PdAu2Sn4 (space group R-3m) / DFT-PBEsol / volume: 23 Å³ per atom
HfSc2Cu (space group P4/mmm) / DFT-PBEsol (remark: doubtful) / mean Fermi velocity: 2.740 10⁵ m/s
Sc6WO12 (space group R-3), (0001) in-plane biaxial strain of -2.4% / DFT-PBEsol (remark: doubtful) / mean electron effective mass: 3.02 electron masses
Co7Ga3 (space group C2/m) / DFT-PBEsol / lattice constant a: 11.63 Å / lattice constant b: 4.030 Å / lattice constant c: 4.882 Å / density: 9.291 g/cm³ / mean distance to the nearest neighbour: 2.387 Å / β of the conventional cell: 103.8 °
Co3Pt2Fe3 (space group R-3m) / r2SCAN+rVV10 / density of states within about 0.2 eV of the Fermi level: 0.656 states/eV per atom / spin polarisation near the Fermi level: -57.59 % / largest spin moment on one atom: 3.176 μB
NbP2 (space group C2/m), (001) in-plane biaxial strain of +1% / PET-MAD-S 1.6+D3(BJ) (machine-learned potential) / volume: 16 Å³ per atom
PdNiSb4 (space group P4/mmm) / SevenNet-l3i5 (machine-learned potential) / volume: 23 Å³ per atom
PrRhNiGeSb (space group P4/nmm), lattice fixed to that of PrRhNiSnSb / PBEsol+SOC / net magnetic moment: 0.5 μB per atom
In3Al5As3Sb5 (space group R3m), lattice fixed to that of Ga3Al5As3Sb5 / PET-OMat-S (machine-learned potential) / bulk modulus: 67 GPa
V5MnFe4 (space group P4/mmm) / WC (remark: doubtful) / net magnetic moment: 0.0 μB per atom
SnAsO4 (space group I-4m2) / optB88-vdW / volume: 14 Å³ per atom
CH8N4O4Se (space group P-1) / HSEsol / computed smallest direct gap: 5.969 eV